Q: What does r2SCAN+rVV10 give for Ru3Ga (No. 139) (remark: doubtful: it includes the strain energy of another functional's geometry)?
A: The energy of formation is 0.0 eV/atom.